Computed values

Task: estimate the r2SCAN result for a substitutional fluorine impurity (F_O) in low-density (5.24 g cm⁻³) amorphous InGaZnO4 (site mean) (remark: a learned potential made the glass; not checked against measurements; a lower hop is often missed; one hop doesn't show how mobile it is).
Answer: minimum migration barrier for a single F hop in the +1 charge state 1.24 eV

Q: What does DD-PBE0 give for interstitial H in amorphous In-Ta oxide (In:Ta = 5:1) (mean over sites) (remark: a learned potential made the glass; not checked against measurements; in r2SCAN it would probably ionise first at most sites)?
A: The easiest single-hop barrier for hydrogen migration among the metal cations, charge state -1 is 1.00 eV.

Task: estimate the HSE06 result for amorphous indium tin zinc oxide (In:Sn:Zn = 3:1:2 in atomic ratio) with interstitial hydrogen (mean over 4 sites with 1 In + 1 Sn + 1 Zn around the hydroxyl's O) (remark: a learned potential made the glass; not checked against measurements).
Answer: lowest single-step proton hopping barrier between O atoms, charge state +1 0.56 eV

Q: What does HSE06 give for amorphous indium gallium zinc oxide (In:Ga:Zn = 2:2:1 in atomic ratio) with interstitial chlorine (site mean) (remark: a learned potential made the glass; not checked against measurements; a lower hop is often missed; one hop doesn't show how mobile it is)?
A: The minimum migration barrier for a single Cl hop in the -1 charge state is 1.41 eV.